First-principles data

1. underdense amorphous InGaZnO₄ of density 5.24 g/cm³, O atom (bonded to 3 In and 1 Ga; to 2 In and 1 Ga without the defect; 2.66 Å from the defect) at an O vacancy holding two H (charge +2; as one H on metal and a hydroxyl; the missing O was bonded to 2 In and 1 Ga; nearest metals Ga at 1.8 Å, In at 2.3 Å, In at 2.4 Å, Ga at 3.2 Å and In at 3.4 Å): LAK on r2SCAN geometries (remark: such values missed their lab check; a learned potential made the glass; the sign means little, as η is near 1) oxygen-17 quadrupolar coupling C_Q 2.54 MHz